Computed values

| Compound | Case | Functional | Remark | Result |
|---|---|---|---|---|
| wurtzite-structure (B4) CoO(0001) with 5.7 bridging OH per nm², standing in for the native oxide of cobalt | reaction SiMe2(NMe2)2 → SiMe2(NMe2)* + NMe2* (SiMe2(NMe2)2 = bis(dimethylamino)dimethylsilane), 1.40 nm² periodic slab model | r2SCAN+rVV10 | - | length of the new Si-O bond in the product 1.67 Å; length of the new N-Co bond in the product 1.97 Å |
| amorphous SiO₂ with 4.1×10¹⁴ OH/cm² | reaction Mo(MeCp)(CO)2(NO) → Mo(MeCp)(CO)(NO)* + CO (Mo(MeCp)(CO)2(NO) = dicarbonyl(methylcyclopentadienyl)(nitrosyl)molybdenum) at a full inhibitor layer of (dimethylamino)trimethylsilane (bound by SiMe3(NMe2) + H* → SiC3H9* + C2H7N; 2.8 per nm²), less one molecule per cell,, 1.45 nm² periodic slab model | r2SCAN+rVV10 | not checked against measurements; an unconfirmed saddle; one patch of a glass that a learned potential made; the slab has a lower form | transition-state energy (relative to the separated reactants) 1.06 eV; activation barrier (from the adsorbed state) 1.78 eV; shift of the transition-state energy by the inhibitor (inhibited less uninhibited surface, each at its best site) 0.26 eV |